Calculated properties

Calculations on Al0.7Nd0.3O1.5 on WS2 monolayer with dielectric-dependent PBE0 (remark: a learned potential made the glass; this method failed its lab check; 4f levels left out) yield a calculated gate dielectric bandgap of 6.333 eV.
With r2SCAN+rVV10, we obtain for bilayer Zr5As2Te4 (remark: this method failed a lab check: work of separation) a work of separation of 0.382 J m-2.
Calculations on Cmcm BaZnOS(010) on I41/a CaZnF4(101) with r2SCAN+rVV10 with HSE06 band edges yield a ΔEv (film relative to the substrate) of 4.19 eV and a ΔEc (film relative to the substrate) of -0.26 eV.
With r2SCAN+rVV10, we obtain for Pb(100)/CsHgF3(100) a d_min (film–substrate) of 2.17 Å and an interfacial dipole shift of -0.87 eV.
Calculations on a Cr(100)/Ag2BaGeS4(001) stack with r2SCAN+rVV10 with HSE06 band edges (remark: this method failed a lab check: a barrier's change between two metals on one substrate) yield an n-type SBH of 1.47 eV and a p-type SBH of 0.16 eV.
With r2SCAN with HSE06 band edges, we obtain for a largely disordered Zr3Pt gate on Al2O3 (remark: a learned potential made the glass; doubtful) a p-type SBH of 4.872 eV.
Calculations on Nb3Si(100)/AlGaN2(100) [wurtzite (11-20)] with r2SCAN+rVV10 (remark: this method failed a lab check: work of separation) yield a work of separation of 3.10 J m-2.
With r2SCAN+rVV10 with HSE06 band edges, we obtain for Fm-3m YSb(100) on F-43m AlSb(100) (remark: this method failed a lab check: a barrier's change between two metals on one substrate) an n-type SBH of 1.47 eV and a p-type SBH of 0.08 eV.
Calculations on AuSn4(001)/InGaO3(0001) with r2SCAN+rVV10 yield a d_min (film–substrate) of 2.06 Å and an interfacial dipole shift of -0.01 eV.
With HSE06 with spin–orbit coupling, we obtain for a GaP/AlP0.8125As0.1875 heterostructure (substrate: GaP(001)) a ΔEc (second layer relative to the first layer) of -0.619 eV, a ΔEv (first layer relative to the second layer) of 0.430 eV, a calculated energy gap of the first layer of 2.218 eV and a calculated energy gap of the second layer of 2.029 eV.
Calculations on Pnma LaYO3(100) on F-43m CdS(110) with r2SCAN+rVV10 with HSE06 band edges yield a ΔEv (film relative to the substrate) of -0.66 eV and a ΔEc (film relative to the substrate) of 3.59 eV.
Calculations on PdS2 on HfSSe with HSE06 with r2SCAN's spin-orbit shift yield a calculated energy gap of the bottom layer of 1.411 eV and a calculated energy gap of the top layer of 2.214 eV.
With r2SCAN with HSE06 band edges, we obtain for ZnO(0001) covered by RuZn3 (remark: this method failed its lab check) an n-type SBH of -0.41 eV and a p-type SBH of 2.91 eV.
With r²SCAN, we obtain for amorphous SiO2/largely crystalline HfO2 with an oxide layer of 50% B and 50% Zr (remark: a learned potential made the glass) a threshold-voltage change (ΔVTH) of -0.126 V, a thickness increase of 2.425 Å and an excess energy per cation over the crystalline oxide of 0.202 eV.
Calculations on the TiSe2/Bi2Se3 monolayer contact with r2SCAN+rVV10 with HSE06 band edges (remark: this method failed a lab check: a barrier's change between two contacts, against spectra) yield a p-type SBH of 0.922 eV.
Calculations on a bilayer with MoSTe on top of MoSSe with r2SCAN+rVV10 with HSE06 band edges yield a ΔEc (top layer relative to the bottom layer) of 0.331 eV.